Calculated properties

Calculations on Mo replacing Al at the Σ11(113)[1$\bar{1}$0] symmetric tilt GB of L1_2-Al$_3$Sc (substituting for Al 3.8 Å from the boundary plane, one solute atom per 1.11 nm²) with r2SCAN (remark: not checked against measurements) yield a segregation energy from a substitutional site in bulk Al3Sc (negative if bound) of 0.05 eV.